DFT results

| formula | system | functional | result |
|---|---|---|---|
| first saddle point for oxidation of the Ge-Si bond of Ge(SiH3)2(OH)-SiH3, a cluster model of SiGe, by the ClO⁻ anion in water | 3 further explicit waters, etchant at 1 mol/L, multistep oxidation; at this point: Si-O forms | ωB97M-V/SMD//B3LYP-D4 | Wiberg bond index of the Ge–Si bond to the leaving group 0.94; partial charge on the central Ge from IAO population analysis 0.30 e; intrinsic atomic orbital (IAO) charge of the departing silicon 0.46 e |
| the second transition state in the aqueous oxidation of the Ge-Si bond of GeH2-Si on an edge of a ten-atom cage cut from silicon and capped with H, as on a (100) face, with Si elsewhere (a cluster model of SiGe) by peracetic acid | 3 further explicit waters, etchant at 1 mol/L, multistep oxidation; at this point: Ge-O forms, Ge-Si breaks, O-O breaks and H transfer | ωB97M-V/SMD//B3LYP-D4 | Wiberg bond index of the Ge–Si bond to the leaving group 0.74; partial charge on the central Ge from IAO population analysis 0.05 e; intrinsic atomic orbital (IAO) charge of the departing silicon 0.47 e; Ge-O Wiberg bond order (forming bond) 0.14 |
| second transition state of water attack on the SiGe model cluster GeF3-SiH3 in aqueous solution (Ge–Si cleavage pathway) | 3 further explicit waters, in pure water, associative path; at this point: Ge-Si breaks and H transfer | ωB97M-V/SMD//B3LYP-D4 | Wiberg bond index of the Ge–Si bond to the leaving group 0.40; partial charge on the central Ge from IAO population analysis 1.65 e; intrinsic atomic orbital (IAO) charge of the departing silicon 0.56 e |
| transition state in the aqueous oxidation of the Ge-Si bond of Ge(SiH3)2(OH)-SiH3 (a cluster model of SiGe) by H2SO5 | 3 further explicit waters, etchant at 1 mol/L, its parts already together, one-step oxidation; at this point: Ge-O forms, Si-O forms, Ge-Si breaks, O-O breaks and 2 H transfers | ωB97M-V/SMD//B3LYP-D4 | Wiberg bond index of the Ge–Si bond to the leaving group 0.75; partial charge on the central Ge from IAO population analysis 0.19 e; intrinsic atomic orbital (IAO) charge of the departing silicon 0.69 e; Ge-O Wiberg bond order (forming bond) 0.12 |